{"compound": "Ti2PtNiAl2(11-20) surface", "space_group": "P-6m2, #187", "system": "4.3 Å thick", "method": "r2SCAN+rVV10", "work function Φ [eV]": 4.8}
{"compound": "Au2Ag8Zn", "system": "(001) surface slab, approximately 12 Å thick, indexed in the ordered unit cell, with Cu on the outermost Ag sites", "method": "r2SCAN meta-GGA", "work function Φ [eV]": 4.5}
{"compound": "MgTiAu4", "system": "(010) surface slab, film thickness ca. 9 Å, Miller indices {001} referred to the underlying tetragonal lattice", "method": "DFT (PBEsol)", "work function Φ [eV]": 5.1}
{"compound": "ScVB4", "space_group": "P6/mmm", "system": "(11-20) surface, 6.0 Å film", "method": "DFT (PBEsol)", "work function Φ [eV]": 4.6}
{"compound": "Ag4SnSe5", "space_group": "I4/m", "system": "(001) surface, 8.2 Å film", "method": "DFT (PBEsol)", "work function Φ [eV]": 4.9}
{"compound": "Ti4In3(0001) surface", "space_group": "P63/m, #176", "system": "11.8 Å thick", "method": "DFT (PBEsol)", "work function Φ [eV]": 4.4}
{"compound": "Hf3ZrPd2(110) surface", "space_group": "P4mm, #99", "system": "9.3 Å thick", "method": "optB88-vdW", "work function Φ [eV]": 3.5}
{"compound": "Au2Ag(100) surface", "space_group": "Cmcm, #63", "system": "8.2 Å thick", "method": "r2SCAN+D3(BJ)", "work function Φ [eV]": 4.7}
{"compound": "MgZr2N(11-20) surface", "space_group": "R3m, #160", "system": "6.5 Å thick", "method": "HSE06 hybrid DFT", "work function Φ [eV]": 3.0}
{"compound": "CaLaS2", "system": "(110) surface slab, film thickness ~12 Å, {100}-oriented with respect to the parent cubic axes, Pb in place of the outermost Ca", "method": "PBEsol+SOC", "work function Φ [eV]": 2.4}
{"compound": "Nb2Se", "space_group": "P4/nmm", "system": "sheet, 3 layers", "method": "r2SCAN meta-GGA", "work function Φ [eV]": 4.0}
{"compound": "LaRuSn", "space_group": "C2/m", "system": "(001) surface, 9.9 Å film", "method": "DFT (PBEsol)", "work function Φ [eV]": 2.9}
{"compound": "HfTiS2Se2", "system": "Ta-on-Hf substitution in a sheet, substituted fraction x = 1/6", "method": "HSE06 hybrid DFT", "remark": "doubtful: a missing or small moment may come from starting with too little spin, or none", "work function Φ [eV]": 5.1}
{"compound": "MnAl2Ge", "system": "(001) surface slab, ≈8-Å-thick layer, indices in the ordered crystal's lattice basis", "method": "PBEsol+SOC", "work function Φ [eV]": 3.8}
{"compound": "Sc3As2S(010) surface", "space_group": "Immm, #71", "system": "10.7 Å thick", "method": "AM05", "work function Φ [eV]": 3.4}
{"compound": "V8Sn(101) surface", "space_group": "I4/mmm, #139", "system": "8.6 Å thick", "method": "N12", "work function Φ [eV]": 3.3}